Calculated properties

Crystal, Symmetry, System, Method, Remark, Highest power factor over relaxation time (300 K) [×10¹⁰ W/(m K² s)], Highest power factor over relaxation time (600 K) [×10¹⁰ W/(m K² s)], Highest power factor over relaxation time (900 K) [×10¹⁰ W/(m K² s)]
Pt4SeS3, "P-4m2, no. 115", holes in the valence band, r2SCAN + spin-orbit coupling, "The undoped crystal's own electrons and holes change the coefficient by 10 μV/K or more up to 10¹⁸ per cm³ at 600 K and up to 10¹⁹ at 900 K, and the second set's often at heavier doping and lower temperature too. Those values hang on the gap, and on giving electrons and holes the same relaxation time. r2SCAN usually makes a gap too narrow. HSE06 gives these bands a gap of 1.44 eV", 20, 58, 92
HT-TiPtGe, Pnma, electrons, r2SCAN + spin-orbit coupling, "The undoped crystal's own electrons and holes change the coefficient by 10 μV/K or more up to 10²⁰ per cm³ at 300 K, up to 10²¹ at 600 K and up to 10²¹ at 900 K, and the second set's often at heavier doping and lower temperature too. Those values, of which some even have their sign reversed, hang on the overlap, and on giving electrons and holes the same relaxation time. HSE06 gives these bands no gap", 6.2, 9.4, 4.5
Na3BO3, "P21/c, no. 14", electrons in the conduction band, HSE06 + spin-orbit coupling, -, 3.0, 8.3, 15
LuMoO4Cl, "P-1, no. 2", holes in the valence band, HSE06 + spin-orbit coupling, -, 25, 32, 35